{"compound": "SmIr4B4", "space_group": "P42/n", "method": "DFT-r2SCAN", "per-atom electron population of the occupied Sm(5d) states": 2.0, "mean energy of the filled samarium 5d states measured from the Fermi level [eV]": -3.44, "per-atom electron population of the occupied Ir(5d) states": 7.8, "mean energy of the filled iridium 5d states measured from the Fermi level [eV]": -4.08, "per-atom electron population of the occupied B(2p) states": 2.5, "mean energy of the filled boron 2p states measured from the Fermi level [eV]": -5.38}
{"compound": "Ti6In2CO", "space_group": "Fm-3m", "method": "DFT-r2SCAN", "per-atom electron population of the occupied C(2p) states": 3.4, "mean energy of the filled carbon 2p states measured from the Fermi level [eV]": -3.96, "per-atom electron population of the occupied O(2p) states": 4.9, "mean energy of the filled oxygen 2p states measured from the Fermi level [eV]": -7.75}
{"compound": "Tl3PbCd2F9", "space_group": "P-3m1", "method": "DFT-r2SCAN", "per-atom electron population of the occupied Pb(6p) states": 0.7, "DOS-weighted average of E − E_VBM over occupied Pb 6p states [eV]": -3.66, "per-atom electron population of the occupied Cd(4d) states": 9.9, "DOS-weighted average of E − E_VBM over occupied Cd 4d states [eV]": -6.11, "per-atom electron population of the occupied F(2p) states": 5.7, "DOS-weighted average of E − E_VBM over occupied F 2p states [eV]": -2.95}
{"compound": "WNiPt3", "space_group": "C2/c", "method": "DFT-r2SCAN", "per-atom electron population of the occupied W(5d) states": 4.8, "mean energy of the filled tungsten 5d states measured from the Fermi level [eV]": -3.60, "per-atom electron population of the occupied Ni(3d) states": 8.8, "mean energy of the filled nickel 3d states measured from the Fermi level [eV]": -1.60, "per-atom electron population of the occupied Pt(5d) states": 8.9, "mean energy of the filled platinum 5d states measured from the Fermi level [eV]": -4.05}
{"compound": "La5Pt2", "space_group": "C2/c", "method": "DFT-r2SCAN", "per-atom electron population of the occupied La(5d) states": 2.2, "mean energy of the filled lanthanum 5d states measured from the Fermi level [eV]": -1.61, "per-atom electron population of the occupied La(4f) states": 0.1, "mean energy of the filled lanthanum 4f states measured from the Fermi level [eV]": -1.86, "per-atom electron population of the occupied Pt(5d) states": 8.8, "mean energy of the filled platinum 5d states measured from the Fermi level [eV]": -3.67}
{"compound": "Pb3O5", "space_group": "Cmce", "method": "DFT-r2SCAN", "per-atom electron population of the occupied Pb(6s) states": 1.3, "DOS-weighted average of E − E_VBM over occupied Pb 6s states [eV]": -6.45, "per-atom electron population of the occupied Pb(6p) states": 0.9, "DOS-weighted average of E − E_VBM over occupied Pb 6p states [eV]": -3.16, "per-atom electron population of the occupied O(2p) states": 4.9, "DOS-weighted average of E − E_VBM over occupied O 2p states [eV]": -2.13}
{"compound": "C12H12CdI2N2", "space_group": "C2/c", "method": "r2SCAN+rVV10", "per-atom electron population of the occupied C(2p) states": 2.8, "DOS-weighted average of E − E_VBM over occupied C 2p states [eV]": -5.33, "per-atom electron population of the occupied I(5p) states": 5.6, "DOS-weighted average of E − E_VBM over occupied I 5p states [eV]": -1.70}
{"compound": "NdRhIn5", "space_group": "P4/mmm", "method": "DFT-r2SCAN", "per-atom electron population of the occupied In(5p) states": 1.9, "mean energy of the filled indium 5p states measured from the Fermi level [eV]": -3.21}
{"compound": "YAu3Zn2", "space_group": "P63/mmc", "method": "DFT-r2SCAN", "per-atom electron population of the occupied Y(4d) states": 2.3, "mean energy of the filled yttrium 4d states measured from the Fermi level [eV]": -2.88, "per-atom electron population of the occupied Au(5d) states": 9.7, "mean energy of the filled gold 5d states measured from the Fermi level [eV]": -5.06, "per-atom electron population of the occupied Zn(3d) states": 10, "mean energy of the filled zinc 3d states measured from the Fermi level [eV]": -7.68}
{"compound": "La3Mg2Ga4", "space_group": "C2/m", "method": "DFT-r2SCAN", "per-atom electron population of the occupied La(5d) states": 2.2, "mean energy of the filled lanthanum 5d states measured from the Fermi level [eV]": -1.66, "per-atom electron population of the occupied La(4f) states": 0.1, "mean energy of the filled lanthanum 4f states measured from the Fermi level [eV]": -1.08, "per-atom electron population of the occupied Ga(4s) states": 1.2, "mean energy of the filled gallium 4s states measured from the Fermi level [eV]": -6.07}
{"compound": "Ba3Bi2MnO9", "space_group": "P-3m1", "method": "r2SCAN+U", "per-atom electron population of the occupied Ba(5p) states": 5.9, "mean energy of the filled barium 5p states measured from the Fermi level [eV]": -11.70, "per-atom electron population of the occupied Bi(6s) states": 1.2, "mean energy of the filled bismuth 6s states measured from the Fermi level [eV]": -9.04, "per-atom electron population of the occupied Bi(6p) states": 1.2, "mean energy of the filled bismuth 6p states measured from the Fermi level [eV]": -5.10}
{"compound": "Cs2PuF6", "space_group": "P-3m1", "method": "r2SCAN+U", "per-atom electron population of the occupied Cs(5p) states": 5.9, "DOS-weighted average of E − E_VBM over occupied Cs 5p states [eV]": -6.12, "per-atom electron population of the occupied Pu(6d) states": 1.2, "DOS-weighted average of E − E_VBM over occupied Pu 6d states [eV]": -3.79, "per-atom electron population of the occupied Pu(5f) states": 4.7, "DOS-weighted average of E − E_VBM over occupied Pu 5f states [eV]": -1.16}